hybrid DFT (HSE06) gives Cu2Pb3SrO4F4 (Amm2) a calculated band gap of 0.00 eV.
optPBE-vdW predicts that Co2TiSc(110) surface (Fm-3m) (4.3 Å slab) has a density of states within about 0.2 eV of the Fermi level of 1.018 states/eV per atom and a largest spin moment on one atom of 0.000 μB.
DFT-PBEsol predicts that VLiF6 (C2/m) has a volume of 13.5 Å³ per atom.
SevenNet-0+D3(BJ) (machine-learned potential) gives HgCdZn2Te3Se (Cm) a formation energy of -0.35 eV per atom.
WC predicts that Ga2Zn2YSr(11-20) surface (P-3m1) (8.9 Å slab) has a work function of 3.56 eV.
hybrid DFT (HSE06) predicts that SrZn2F6 (P-31m) has an electron effective mass of 0.53 electron masses.
DFT (r2SCAN) gives AuPdRhZr (Pmmm) a lattice constant a of 3.832 Å, a lattice constant b of 4.013 Å and a lattice constant c of 4.235 Å.
SOGGA gives CaRu2S5O (Cm) a calculated band gap of 0.00 eV.
DFT-PBEsol gives InZnPt (F-43m) a formation energy of -0.37 eV per atom.
PET-OMat-S (machine-learned potential) gives WAlLaO6 (P312) a lowest optical phonon at the zone centre (negative if imaginary) of 105.1 cm⁻¹.
DFT (r2SCAN) predicts that AlPd8Fe2(001) surface (C2/m) (11.6 Å slab) has a calculated band gap of 0.00 eV.
DFT-PBEsol gives an Au_{Ti} center in half-Heusler PtTiGe (F-43m) (sublattice concentration 1/8) a calculated widest gap near the Fermi level of 0.498 eV and a calculated gap between filled and empty levels of 0.000 eV.
Hartree-Fock predicts that a Sb_{Mn} center (site 2 of 2) in Bi2MnS4 (P-1) (sublattice concentration 1/4) (remark: not the ground state; doubtful: the moment doesn't fit the electron count, so bands are partly filled on this k-mesh) has a net spin moment of the cell of 15 μB and a largest spin moment on one atom of 4.725 μB.
HSE12 predicts that SnGaBa2As (P21/m) has a calculated smallest direct gap of 0.776 eV and a hole mass (harmonic mean over directions) of 0.186 m_e.
HSE12s predicts that an atomically thin sheet of Sn2HfS4Se2 (C2/m) (1L) has a calculated band gap of 1.31 eV.
rev-vdW-DF2 gives an atomically thin sheet of Ti2ZrHfSe8 an electron affinity of 5.45 eV.
SCAN gives Zn3Au4Ti (Cmmm) a density of states within about 0.4 eV of the Fermi level of 0.474 states/eV per atom.
optB88-vdW gives the (010) surface of roterbärite (BiPdCuSe3) (11.9 Å slab) (remark: doubtful: it includes the strain energy of another functional's geometry) a surface energy of 0.62 J/m².
DFT (r2SCAN) gives Ge9C (Imm2) a volume of 20.3 Å³ per atom.
hybrid DFT (HSE06) predicts that a neutral Vac_{Ti} center in TiMg2O4 (Pbam) (calculated in a cell of 28 atoms) has a calculated widest gap near the Fermi level of 1.474 eV, a calculated gap between filled and empty levels of 0.778 eV, a net spin moment of the cell of 4 μB and a largest spin moment on one atom of 0.709 μB.
optPBE-vdW gives Ni6PdPt2(100) surface (P42/mnm) (3.8 Å slab) a magnetic moment of 0.66 μB per atom.
HISS+SOC gives Al2Fe2La2C(010) surface (C2/m) (10.5 Å slab) a work function of 3.61 eV.
DFT (r2SCAN) predicts that Co2ZrHf2Si3 (Cmcm) has a lattice constant a of 3.808 Å, a lattice constant b of 9.936 Å and a lattice constant c of 12.79 Å.
DFT (LDA) predicts that Cu3Pd (I4/mmm) has a density of states within about 0.2 eV of the Fermi level of 0.333 states/eV per atom and a mean Fermi velocity of 7.855 10⁵ m/s.
HISS predicts that a sheet of Zr3VTe8 (R-3m) (2 layers) (remark: doubtful) has a work function of 5.75 eV.
SevenNet-0 (machine-learned potential) gives AgCuBaO2 (C2/c) a formation energy of -1.28 eV per atom.
HSE03 predicts that Cu2ScCaGe2 (P-3m1) has a calculated band gap of 0.00 eV.
DFT-PBEsol gives InZn2Sr(11-20) surface (R3m) (4.4 Å slab) a density of states within about 0.2 eV of the Fermi level of 0.922 states/eV per atom.
HSEsol gives Sc2Sr2BaO6(101) surface (I4/mmm) (4.0 Å slab) an electron affinity of 1.33 eV.
hybrid DFT (HSE06) predicts that a neutral H interstitial in Cr3B2 (P4/mbm) (30-atom cell, B-rich) (remark: doubtful: it includes the strain energy of another functional's geometry) has a formation energy of 0.80 eV.
hybrid DFT (HSE06) gives a Mn_{Zn} center in ZnGaInO4 (R3m) (sublattice concentration 1/4) a lattice constant a of 3.319 Å, a lattice constant c of 25.88 Å, a mean distance from the doped site to its 4 nearest neighbours of 2.055 Å and a change in volume per atom of 0.851 %.
DFT (r2SCAN) predicts that Mg4Al7Ge (C2) (close pair) (remark: doubtful) has an interaction energy of the pair (negative for attraction) of 0.016 eV.